Simulation summary

Q: What does HISS give for substitutional V at the Si site near the interface between SiO₂ and the polar faces of 4H-SiC (site bound to 4 C in 4H-SiC, 1.3 Å from interface 2, where its (0001̄) carbon face meets SiO₂) (remark: one site in one model)?
A: The effective correlation energy U (charge 0) is 1.34 eV.

Q: What does HISS give for V_In near the interface of Al₂O₃ with cation-terminated In₀.₅Ga₀.₅As(001) (9.3 Å into the In0.5Ga0.5As from interface 2, the lower cation-terminated (001) face of In0.5Ga0.5As against Al2O3, at a site bonded to 4 As) (remark: one site in one model; the same calculation in HSE06 missed its lab check)?
A: The effective correlation energy U (charge -2) is 0.31 eV.